## CdO (space group F-43m)
DFT-HSE06 results
computed band gap: 1.0 eV
expt.: CdO (Fm-3m): optical gap = 2.5 eV

## tetragonal Mn$_2$Co$_3$Pt$_3$ (space group P$\bar{4}$m2, tetragonal)
RPBE results
net moment: 1.5 μB/atom

## Sc2GaN3 (space group P-3m1)
DFT (LDA) results
energy of formation: -1.7 eV/atom

## Sn$_2$GeZnO$_4$, ultrathin sheet
DFT-PBEsol results
remark: without LO-TO splitting
top optical phonon: 562 cm-1

## HoFe₂Sn₂ (space group I4/mmm), cell parameters taken from HoRu₂Sn₂
DFT-r2SCAN results
density of states within about 0.2 eV of the Fermi level: 1.423 states/eV per atom
spin polarisation near the Fermi level: -76.99 %
largest spin moment on one atom: 3.795 μB

## Nb2SeTe3 (space group P3m1)
PBE+D3(BJ) results
bulk modulus: 43 GPa

## rhombohedral Y$_2$Sc$_4$InN$_7$ (space group R3m, rhombohedral), biaxially strained by +3% in the (11$\bar{2}$0) plane
DFT-PBE results
volume: 13 Å³/atom

## Cu2InAlO4 (space group P2/m)
r2SCAN+rVV10 results
hole mass (harmonic mean over directions): 1.216 m_e

## trigonal SnReS$_2$Se$_2$ (space group P3m1, trigonal), biaxially strained by +1.5% in the (0001) plane
rev-vdW-DF2 results
volume: 22 Å³/atom

## tetragonal Fe$_2$CoPd (space group P4/mmm, tetragonal), lattice parameters set to Fe$_2$CoNi values
DFT (LDA) results
remark: doubtful
net moment: 1.6 μB/atom

## orthorhombic LiCuS$_2$ (space group Pnnm, orthorhombic), biaxially strained by -1.5% in the (010) plane
DFT-PBEsol results
energy relative to the unstrained cell: 2.550 meV/atom
mean in-plane stress, positive in tension: -1.617 GPa

## trigonal Fe$_3$Co$_{10}$Pt (space group P3m1, trigonal)
DFT-r2SCAN results
density of states within about 0.4 eV of the Fermi level: 0.854 states/eV per atom
spin polarisation near the Fermi level: -69.56 %
largest spin moment on one atom: 2.796 μB

## A15 Nb$_3$Ga
TPSS results
density of states within about 0.2 eV of the Fermi level: 1.528 states/eV per atom

## orthorhombic Mn$_2$SnS$_4$ (space group Cmmm, orthorhombic), biaxially strained by +2.4% in the (001) plane
DFT-HSE06 results
largest spin moment on one atom: 4.430 μB

## Ba3Fe2TiO8 (space group Ama2)
PBE+U results
largest spin moment on one atom: 4.180 μB

## orthorhombic SnGeSe$_2$ (space group Pmc2$_1$, orthorhombic)
rev-vdW-DF2 results
density: 5.725 g/cm³
mean distance to the nearest neighbour: 2.637 Å
lattice constant a: 4.029 Å
lattice constant b: 4.451 Å
lattice constant c: 11.30 Å
mean distance from the Se site to its 3 nearest neighbours: 2.713 Å

## BiGe$_2$SbS$_5$, ultrathin sheet, +2.25% equibiaxial in-plane strain
DFT-PBE results
energy relative to the unstrained cell: 7.681 meV/atom
mean in-plane stress, positive in tension: 3.529 N/m

## rhombohedral Mg$_2$CdZn$_2$Se$_5$ (space group R3m, rhombohedral)
DFT-PBEsol results
density: 4.552 g/cm³
mean distance to the nearest neighbour: 2.499 Å
lattice constant a: 4.131 Å
lattice constant c: 50.84 Å
mean distance from the Se site to its 4 nearest neighbours: 2.535 Å

## orthorhombic InSn (space group Cmme, orthorhombic)
rev-vdW-DF2 results
volume: 29 Å³/atom

## monoclinic Lu$_2$GaAlO$_6$ (space group Cm, monoclinic)
MACE-MPA-0 (machine-learned potential) results
lowest optical phonon at the zone centre (negative if imaginary): 52.40 cm⁻¹

## cubic TiNbCo$_4$ (space group F$\bar{4}$3m, cubic)
PET-OMat-S (machine-learned potential) results
lowest optical phonon at the zone centre (negative if imaginary): 34.97 cm⁻¹

## AgVO2 (space group P41212)
PBE+U results
largest spin moment on one atom: 1.890 μB

## tetragonal CaSrSn$_2$O$_6$ (space group P4/mmm, tetragonal)
MACE-MPA-0 (machine-learned potential) results
remark: without LO-TO splitting
top optical phonon: 752 cm-1

## monoclinic RuCu$_3$ (space group C2/m, monoclinic)
DFT-PBEsol results
density: 10.08 g/cm³
mean distance to the nearest neighbour: 2.484 Å
lattice constant a: 8.626 Å
lattice constant b: 2.484 Å
lattice constant c: 4.546 Å
β of the conventional cell: 99.47 °

## cubic CSi$_7$ (space group P$\bar{4}$3m, cubic)
DFT-PBE results
density: 2.461 g/cm³
mean distance to the nearest neighbour: 2.142 Å
lattice constant a: 5.202 Å
mean distance from the C site to its 4 nearest neighbours: 2.024 Å

## Ti4V3N7 (space group C2/m), +1% uniaxial strain along [100]
DFT-r2SCAN results
density of states within about 0.4 eV of the Fermi level: 0.463 states/eV per atom
energy relative to the unstrained cell: 1.237 meV/atom
uniaxial stress, positive in tension: 4.124 GPa

## hexagonal HCdOF (space group P6$_3$mc, hexagonal)
DFT-PBEsol results
volume: 12 Å³/atom

## trigonal Pt$_3$Se$_4$Te$_2$ (space group P$\bar{3}$m1, trigonal), P$\bar{3}$m1 ordered phase, 67% dissimilar pairs
DFT-PBE results
remark: doubtful: it includes the strain energy of another functional's geometry
energy relative to the P3m1 order: 2.245 meV/atom

## tetragonal Pt$_6$InBi (space group P4/mmm, tetragonal), -0.75% uniaxial strain parallel to [001]
DFT-PBE results
lattice constant a: 4.116 Å
lattice constant c: 8.162 Å
density: 17.95 g/cm³
mean distance to the nearest neighbour: 2.864 Å
shortest distance from Bi to its first shell of neighbours: 2.910 Å
longest distance from Bi to its first shell of neighbours: 2.949 Å

## Ni2AuInSb (space group P3m1), on the lattice of Ni2CuInSb
DFT-PBEsol results
density of states within about 0.2 eV of the Fermi level: 0.383 states/eV per atom

## Mg3S2Se (space group I-4m2)
PET-OMat-S (machine-learned potential) results
shear modulus (Hill average): 17.44 GPa
Young's modulus (Hill average): 46.92 GPa
elastic constant C11: 79.42 GPa
elastic constant C12: 28.36 GPa
elastic constant C13: 43.81 GPa
elastic constant C33: 63.19 GPa

## Sn$_3$MgO$_4$, ultrathin sheet
DFT (LDA) results
computed smallest direct gap: 2.670 eV